Computed values

At the PBE+D3 level, a (10-10) slab of wurtzite SiC (slab thickness 10.7 Å, H-passivated) shows an E_vac − E_VBM of 4.94 eV. At the WC level, a (11-20) slab of Ga2AlN3 [P3m1, no. 156] (9.5 Å thick film) shows an E_vac − E_VBM of 5.66 eV. At the DFT (PBEsol) level, a (101) slab of SrCaF4 [P4/mmm, no. 123] (6.5 Å thick film) shows an E_vac − E_VBM of 7.71 eV. According to HSE03, a 2D sheet of BiBr3 [P-31m, no. 162] (2-layer) has an E_vac − E_VBM of 7.63 eV. At the optB88-vdW level, a slab cut parallel to the (010) plane of HfSnO4 (~7 Å thick ({100} of the parent tetragonal lattice), outermost O replaced by S) shows an E_vac − E_VBM of 6.97 eV. At the DFT-LDA level, a (0001) slab of hexagonal GeO2 (7.5 Å thick film) shows an E_vac − E_VBM of 8.46 eV. According to PBEsol+D3(BJ), a 2D sheet of epsilon-InSe (thickness 1 layer) has an E_vac − E_VBM of 5.99 eV. According to DFT (PBEsol), a (110) film of CsI (about 10 Å thick) has an E_vac − E_VBM of 4.97 eV. At the PBE+D4 level, the (010) surface of InAl4P3As2 [Cm] (8.0 Å film) shows an E_vac − E_VBM of 5.61 eV. According to HSE06 hybrid DFT, a (11-20) slab of LaCuOS [P-6m2, no. 187] (4.0 Å thick film) has an E_vac − E_VBM of 4.73 eV. At the DFT (PBE) level, a (11-20) slab of AlBAsSb [R3m, no. 160] (5.8 Å thick film) shows an E_vac − E_VBM of 4.14 eV. According to HSEsol, a (11-20) slab of Hg2ZnS2Se [P3m1, no. 156] (8.3 Å thick film) has an E_vac − E_VBM of 6.24 eV. At the DFT-LDA level, a (11-20) slab of MgZn2Te3 [P3m1, no. 156] (6.5 Å thick film) shows an E_vac − E_VBM of 5.59 eV. At the DFT (PBE) level, a (100) slab of perovskite CaMnO3 [Pnma, no. 62] (5.4 Å thick film) (remark: not the ground state) shows an E_vac − E_VBM of 5.16 eV. According to DFT (PBEsol), a (100) slab of K2PtH4 [I4/mmm, no. 139] (11.3 Å thick film) has an E_vac − E_VBM of 4.93 eV. According to optB88-vdW, a 2D sheet of BN [Fmm2, no. 42] (thickness 1 layer) has an E_vac − E_VBM of 6.08 eV.